Calculated properties

With DFT-LDA, we obtain for monoclinic yttrium bismuth molybdenum nitride YBiMo2N6 (C2/c) (remark: doubtful: it includes the strain energy of another functional's geometry) a mixing energy relative to YMoN3 and BiMoN3 in the C2/c structure of -19.65 meV/atom.